Computed values

| formula | symmetry | case | theory | formation energy [eV per atom] | experiment |
|---|---|---|---|---|---|
| Al2CaO4 | P21/m, monoclinic | - | r2SCAN+rVV10 | -3.40 | Al2CaO4 (orthorhombic): formation enthalpy = -2326 kJ/mol |
| CdDy2Te4 | Fd-3m, cubic | - | r2SCAN meta-GGA | -1.35 | - |
| Zn7Mg12Ba2 | P-6, hexagonal | - | r2SCAN meta-GGA | -0.11 | - |
| CoThC2 | Amm2, orthorhombic | - | r2SCAN meta-GGA | -0.33 | - |
| ordered Cs0.5K0.5Te | P-62m, hexagonal | - | r2SCAN+rVV10 | -1.00 | - |
| GaMnCuS3 | C2221, orthorhombic | - | r2SCAN+rVV10 | -0.84 | - |
| CdV2C | P63/mmc, hexagonal | - | r2SCAN meta-GGA | -0.36 | - |
| BeHg2Te3 | Cc, monoclinic | - | r2SCAN+rVV10 | -0.25 | - |
| Pb2GeTe3 | P3m1 | - | r2SCAN+rVV10 | -0.31 | - |
| Ta4NbC4 | I4/m | - | DFT (PBEsol) | -0.69 | - |
| V2SiO5 | I41/amd, tetragonal | - | HSE06 hybrid DFT | -2.85 | - |
| Cd3Cu2Cl8 | C2/m, monoclinic | - | r2SCAN+rVV10 | -1.17 | - |
| Y15MnO32 | Cm, monoclinic | - | r2SCAN meta-GGA | -3.11 | - |
| Sc6Se2S3 | C2/m, monoclinic | - | r2SCAN meta-GGA | -1.80 | - |
| CuBa2O2Br | R-3m, rhombohedral | - | r2SCAN+rVV10 | -2.28 | - |
| Hf3Se2 | I4/mmm | - | vdW-DF-cx | -0.97 | - |
| Mn2Pd4AlSn | R-3m | - | r2SCAN meta-GGA | -0.62 | - |
| Cr2P | P-62m, hexagonal | - | r2SCAN+rVV10 | -0.41 | - |
| Co7Sc3B2 | P63/mmc, hexagonal | - | r2SCAN meta-GGA | -0.34 | - |
| Sn2Nb3Ti3 | R32, rhombohedral | - | r2SCAN meta-GGA | -0.28 | - |
| ZnPdLa | Pnma, orthorhombic | - | r2SCAN meta-GGA | -0.72 | - |
| ordered Sn0.125Ge0.875 | P-43m, cubic | - | r2SCAN+rVV10 | 0.03 | - |
| Pd4DyAs3 | P4/mmm, tetragonal | - | r2SCAN meta-GGA | -0.65 | - |
| Zr32Mg16CN16 | R3m, rhombohedral | nonmagnetic calculation | r2SCAN meta-GGA | -0.97 | - |